formula  system  functional  remark  result
amorphous HfO2 with 6.7 OH per nm², carrying the product of O-H* + Ru(PhEt)(Et-chd) → O-Ru(PhEt)(Et-chd·H)*  reaction Ru(PhEt)(Et-chd·H)* + H2 → RuH(PhEt)(Et-chd·H)* + H* (with that H on an atom that held the fragment), 1.19 nm² cell  r2SCAN+rVV10  not checked against measurements; one patch of a glass that a learned potential made; the precursor's own reaction is doubtful  energy of the adsorbed products relative to the separated reactants 1.04 eV
bare Ru(0001) surface  HfCl4 adsorbed on a full inhibitor layer of 1-hexene (bound by BuCHCH2 → C6H11* + ½ H2; 4.4 per nm²), 1.57 nm² cell  transition-state theory on rev-vdW-DF2//r2SCAN+rVV10  not checked against measurements; with estimated vibrations  log10 of the molecular desorption rate constant in s⁻¹ at 150 °C 12.8
dehydrated surface of amorphous SiO2 bearing strained, exposed Si centers and 1.4 free OH groups per square nanometer  reaction [C6H5N]H* + Ru(EtCp)2 → [C6H5N]Ru(EtCp)* + EtCpH (Ru(EtCp)2 = bis(ethylcyclopentadienyl)ruthenium) at a full inhibitor layer of aniline (bound by aniline → C6H6N* + H*; 1.4 per nm²), 1.45 nm² cell  rev-vdW-DF2//r2SCAN+rVV10  not checked against measurements; one patch of a glass that a learned potential made; the slab has a lower form  apparent activation energy relative to the separated reactants 1.95 eV; activation barrier relative to the adsorbed state 2.81 eV; energy of the adsorbed products relative to the separated reactants 0.95 eV; ΔE_rxn (separated reactants → separated products) 1.86 eV
bare W(110)  reaction [C3H2N2]H* + HfCl4 → [C3H2N2]HfCl3* + HCl at a full inhibitor layer of imidazole (bound by imidazole → C3H3N2* + ½ H2; 6.1 per nm²), 1.48 nm² cell, gas at 10 Pa  transition-state theory on optB88-vdW//r2SCAN+rVV10  not checked against measurements; with estimated vibrations  log10 of net reaction events per site per second at 150 °C, disregarding competing reactions -15.6; log10 of net reaction events per site per second at 250 °C, disregarding competing reactions -12.9; log10 of net reaction events per site per second at 350 °C, disregarding competing reactions -11.0
distorted bare cubic TaN(100) surface  reaction MoCl5 → MoCl4* + Cl* at a full inhibitor layer of (dimethylamino)trimethylsilane (bound by SiMe3(NMe2) → SiC5H14N* + ½ H2; 1.9 per nm²), less one molecule per cell,, 1.54 nm² cell, gas at 10 Pa  transition-state theory on optB88-vdW//r2SCAN+rVV10  not checked against measurements; its electronic state is in doubt; the ideal slab's distortion is peculiar to this cell; the product can fall back, so it assumes a further step that takes 1 s; with estimated vibrations  log10 of net reaction events per site per second at 250 °C, disregarding competing reactions 1.3; log10 of net reaction events per site per second at 400 °C, disregarding competing reactions 1.0; log10 of net reaction events per site per second at 550 °C, disregarding competing reactions 0.8
bare Cu(111) surface  reaction [C4H9S]* + SiH2(NEt2)2 → NEt2* + [C4H9S]SiH2(NEt2) (SiH2(NEt2)2 = bis(diethylamino)silane) at a full inhibitor layer of butanethiol (bound by BuSH → C4H9S* + ½ H2; 6.1 per nm²), 1.48 nm² cell  r2SCAN+rVV10  not checked against measurements; a surface atom is drawn up, over an unknown barrier; from a constrained structure, not a true saddle  apparent activation energy relative to the separated reactants 3.39 eV; activation barrier relative to the adsorbed state 3.85 eV
bare TiN(100)  reaction [C6H5N]H* + ZnEt2 → [C6H5N]ZnEt* + C2H6 (ZnEt2 = diethylzinc) at a full inhibitor layer of aniline (bound by aniline → C6H6N* + ½ H2; 4.5 per nm²), less one molecule per cell,, 1.78 nm² cell, gas at 10 Pa  transition-state theory on rev-vdW-DF2//r2SCAN+rVV10  not checked against measurements; its electronic state is in doubt; with estimated vibrations  log10 of net reaction events per site per second at 150 °C, disregarding competing reactions -11.9; log10 of net reaction events per site per second at 250 °C, disregarding competing reactions -9.5; log10 of net reaction events per site per second at 350 °C, disregarding competing reactions -7.9